Simulation summary

According to r2SCAN (on a learned potential's structures, which DFT didn't relax again where its forces were small, with any size correction from that potential's own relaxations), Bi2O2Se (I4/mmm) (remark: here with no correction for the supercell's size) has an oxygen vacancy migration energy for three-dimensional diffusion of 3.02 eV. At the r2SCAN (on a learned potential's structures, which DFT didn't relax again where its forces were small, with any size correction from that potential's own relaxations) level, rhombohedral perovskite mercury titanate (R3c, no. 161) (ion: O, by: vacancy, directions: 3) shows an oxygen vacancy migration energy for three-dimensional diffusion of 0.38 eV. According to r2SCAN+U (on a learned potential's structures, which DFT didn't relax again where its forces were small, with any size correction from that potential's own relaxations), orthorhombic Cu₂Sc₂O₅ (Pna2₁, no. 33) (remark: here with no correction for the supercell's size) has an oxygen vacancy migration energy for three-dimensional diffusion of 2.23 eV. At the r2SCAN (on a learned potential's structures, which DFT didn't relax again where its forces were small, with any size correction from that potential's own relaxations) level, cubic SrGeO₃ (strontium germanate) (Pm3̄m, no. 221) (ion: O, by: vacancy, directions: 3) shows an oxygen vacancy migration energy for three-dimensional diffusion of 0.52 eV.